* rhombohedral elemental bismuth (R-3m): rSCAN (remark: doubtful: the k-mesh, or the interpolation on it, may be too coarse) mean density of states in a window of roughly ±0.2 eV centred on EF 0.043 states/eV per atom
* delta-tungsten mononitride (P-6m2): PW91 mean density of states in a window of roughly ±0.2 eV centred on EF 0.502 states/eV per atom, Fermi velocity averaged over the Fermi surface 7.154 10⁵ m/s
* BeSiAs2 (P-6m2): optB88-vdW mean density of states in a window of roughly ±0.2 eV centred on EF 0.514 states/eV per atom, Fermi velocity averaged over the Fermi surface 6.342 10⁵ m/s
* hexagonal SnGe (P63/mmc), at a pressure of 6 GPa: GGA-PBEsol mean density of states in a window of roughly ±0.2 eV centred on EF 0.465 states/eV per atom, Fermi velocity averaged over the Fermi surface 11.60 10⁵ m/s, enthalpy difference with respect to the Pmma structure -93.16 meV/atom